[r2SCAN] amorphous Ga-Zn mixed oxide with a molar Ga-to-Zn ratio of 1:2, O atom (bonded to 1 Ga and 2 Zn; 3.36 Å from the defect) at an O vacancy holding one H (charge -1; as H on metal; the missing O was bonded to 4 Zn; nearest metals Zn at 1.6 Å, Zn at 1.8 Å, Zn at 1.9 Å, Zn at 2.1 Å and Zn at 2.9 Å) (remark: not checked against measurements; a learned potential made the glass; it may ionize in a larger cell; metals trap two of the electrons, and in HSE06 such forms are almost never as stable as charge +1; without the cell's charged background, about 0.2 eV higher per unit of positive charge; with the core hole its sign may differ): O 1s BE shift (initial state only) vs. mean O BE of the defect-free film = -0.29 eV, O 1s binding energy shift in the initial-state approximation, relative to the same atom without the defect = 0.20 eV
[transition-state theory with Eckart tunneling on PW6B95-D3(BJ)//ωB97X-D3(BJ)] the gas-phase silylation Al(CH3CH(CH3)O)(CH3)2 + SiH4 → Al(SiH3)(CH3)2 + CH3CH(CH3)OH (remark: not checked against measurements): log10 k at 100 °C (high-pressure limit, k in cm³ molecule⁻¹ s⁻¹) = -30.6, log10 k at 200 °C (high-pressure limit, k in cm³ molecule⁻¹ s⁻¹) = -27.0, log10 k at 300 °C (high-pressure limit, k in cm³ molecule⁻¹ s⁻¹) = -24.5, log10 k at 400 °C (high-pressure limit, k in cm³ molecule⁻¹ s⁻¹) = -22.8
[HISS] interstitial H near the interface of Al2O3 on As-terminated In0.5Ga0.5As(001), 0.3 Å into the amorphous Al2O3 from interface 2, the lower As-terminated (001) face of In0.5Ga0.5As against Al2O3, bonded to 1 O at charge +1, bonded to 2 Al at charge -1, Fermi level at the VBM of In0.5Ga0.5As, against H2 molecules (remark: one site in one model; its depth differs with its charge; not checked against measurements): formation energy of the -1 charge state = 1.28 eV
[PBEsol ΔSCF on r2SCAN+rVV10 geometries] amorphous Al2O3 with 7.2 OH per nm², O atom (bonded to C) of intact adsorbed RuCpEt(CO)2, coverage 0.90 per nm² (remark: not checked against measurements; one small patch, and a learned potential made the glass; the surface is metastable, as it has a lower form): core-level O 1s binding-energy shift (relative to O bonded to C in gaseous RuCpEt(CO)2) = -0.10 eV
[optB88-vdW//r2SCAN+rVV10] bare Mo(110), reaction MoCp2H2 → MoH(C5H5)2* + H* (MoCp2H2 = bis(cyclopentadienyl)dihydridomolybdenum) at a full inhibitor layer of butanethiol (bound by BuSH → C4H9S* + ½ H2; 5.9 per nm²), less one molecule per cell,, 1.54 nm² cell (remark: not checked against measurements; the inhibitors move aside, over an unknown barrier): final-state energy with products adsorbed, relative to reactants at infinite separation = 0.18 eV
[LAK + Boltzmann transport with a constant mean free path] CaPtCd in Pnma, r2SCAN structure, axes b < a < c (remark: the same calculation in r2SCAN missed its lab check): ordinary Hall coefficient R0 at 295 K in a weak field parallel to a (negative for electron-like carriers) = 0.137 ×10⁻¹⁰ m³/C, ordinary RH at 295 K (H ∥ b, low-field limit, negative if electron-like) = -3.36 ×10⁻¹⁰ m³/C, 295 K low-field ordinary Hall coefficient (B along c, electrons negative, holes positive) = -1.44 ×10⁻¹⁰ m³/C, directional mean of the ordinary Hall coefficient for ωcτ ≪ 1 at 295 K (RH < 0 for electrons) = -1.55 ×10⁻¹⁰ m³/C
[ωB97M-V//ωB97X-D3(BJ)] gas-phase dissociative electron attachment e⁻ + iPr-amd → (CH3)2CHNCNCH(CH3)2 + CH3⁻, parent molecule: the neutral radical of the N,N'-diisopropylacetamidinato ligand (remark: not checked against measurements): thermochemical onset at 0 K = 1.04 eV
[r2SCAN+rVV10] amorphous SiO2 with 4.1 OH per nm², carrying the product of Mo(CO)6 → Mo(CO)5* + CO, reaction Mo(CO)5* + H2 → Mo(CO)4(H2)* + CO, 1.45 nm² cell (remark: not checked against measurements; one patch of a glass that a learned potential made; the slab has a lower form): final-state energy with products adsorbed, relative to reactants at infinite separation = 0.83 eV, ΔE, separated reactants → separated products = 0.98 eV, gaseous product desorption energy = 0.15 eV
[ωB97M-V//ωB97X-D3(BJ)] gaseous RhO(OH), name: hydroxooxorhodium: ΔE_relax (cation, neutral geometry → cation geometry) = -0.14 eV, energy of the relaxed anion relative to the anion at the neutral geometry = -0.37 eV
[r2SCAN] N dangling bond bonded to three Ga, close to the interface of SiO₂ on polar GaN faces, 1.0 Å into the GaN from interface 2, the N face, (000-1), of GaN against SiO2, total charge 0, reaction: N• + H2 → N-H + H (remark: one path at one site in one model; the products have a lower arrangement; not checked against measurements): final-state energy relative to the isolated neutral dangling bond and gas-phase H₂ = 0.18 eV
[RPBE//rev-vdW-DF2] H-elimination step cyclo[C(CH₂CH₃)CH₂CH₂CH₂CH₂]* → cyclo[C(CH₂CH₃)CH₂CH₂CH₂CH]* + H* on an Ru(101̄5) slab: ETS − EIS, with the adsorbed reactant as initial state = 0.08 eV
[PBEsol] Ti₆O in P3̄1m, r2SCAN structure: ρ₀λ product along a (constant mean free path approximation) = 26.1 ×10⁻¹⁶ Ω m², ρ₀λ product along c (constant mean free path approximation) = 12.4 ×10⁻¹⁶ Ω m², ρλ product (constant mean free path, from the direction-averaged conductivity) = 19.1 ×10⁻¹⁶ Ω m²
[RPBE] C54 TiSi2 in Fddd, Ge on Ti's site next to a vacancy of Ti, in the lowest form on its migration path (remark: a rival form or path lies close; not checked against measurements): relaxation volume ΔV_rel = 1.3 Å^3
[r2SCAN+rVV10//rev-vdW-DF2] SiI2 adsorbed on Si-terminated IrSi(011) (axes b < a < c) (remark: the same calculation in rev-vdW-DF2 missed its lab check on binding energies): G_ads (harmonic), 10 Pa, 200 °C = -2.44 eV, G_ads (harmonic), 10 Pa, 300 °C = -2.17 eV, G_ads (harmonic), 10 Pa, 400 °C = -1.89 eV
[r2SCAN-D4//ωB97X-D3(BJ)] gaseous Ag(MeCp), name: (methylcyclopentadienyl)silver (remark: not checked against measurements): vertical ionisation energy (VIE) = 7.19 eV, adiabatic IP (cation undergoes rearrangement) = 6.85 eV, vertical first electron affinity = 1.19 eV, EA_adiab = 1.31 eV, vertical photodetachment energy of the anion = 1.55 eV
[r2SCAN-D4//ωB97X-D3(BJ)] dissociative attachment process e + TaCl₃(NH₂) → Cl + TaCl₂(NH₂)⁻ in the gas phase (remark: not checked against measurements; a ground state's spin is unsure): thermochemical onset at 0 K = 3.78 eV